Calculated properties

Hole self-trapping in Sc2Se3 (scandium(III) selenide) (space group No. 70) was studied in r2SCAN (remark: no self-trapped carrier was found), where its trapping energy equals 0.00 eV.
Hole self-trapping in AgMgGaF6 (space group No. 163) was studied in r2SCAN, where its trapping energy equals 1.29 eV, its level above valence band equals 2.82 eV, its distortion energy equals 1.53 eV and its hopping barrier equals 0.49 eV.
Within r2SCAN, hole self-trapping in AgZnVO4 (space group No. 82) is found to have a trapping energy of 0.53 eV, a level above valence band of 1.10 eV, a distortion energy of 0.57 eV and a hopping barrier of 0.17 eV.
Within r2SCAN+rVV10, hole self-trapping in BaY2Te4 (space group No. 62) (remark: no self-trapped carrier was found) is found to have a trapping energy of 0.00 eV.
Within r2SCAN+rVV10, hole self-trapping in HfS3 (hafnium trisulfide) (space group No. 63) (remark: no self-trapped carrier was found) is found to have a trapping energy of 0.00 eV.
Electron self-trapping in cubic diamond (carbon) was studied in r2SCAN (remark: no self-trapped carrier was found), where its trapping energy equals 0.00 eV.
Within r2SCAN+rVV10, hole self-trapping in AgInSeS (space group No. 9) (remark: no self-trapped carrier was found) is found to have a trapping energy of 0.00 eV.
Hole self-trapping in MgSiAsP (space group No. 24) was studied in r2SCAN (remark: no self-trapped carrier was found), where its trapping energy equals 0.00 eV.